Simulation summary

tetragonal Ni2YGeP (I4mm, No. 107) / DFT-HSE06 / density of states within about 0.4 eV of the Fermi level: 0.318 states/eV per atom
orthorhombic AlCu4Ti3 (Pmm2, No. 25), Ge on the Al site (Ge_Al), substitution level 1/4 / r²SCAN+SOC / density of states within about 0.4 eV of the Fermi level: 0.590 states/eV per atom